First-principles data

## amorphous HfO2 with 6.7 OH per nm², reaction HfCp2Me2 → Hf(C5H5)2Me* + Me* (HfCp2Me2 = bis(cyclopentadienyl)dimethylhafnium), 1.19 nm² cell
optB88-vdW//r²SCAN+rVV10 results
remark: r2SCAN+rVV10 missed its lab check on barriers; a lower path may exist; one patch of a glass that a learned potential made
activation energy from the adsorbed state: 1.42 eV
ΔETS (vs. separated reactants): 0.09 eV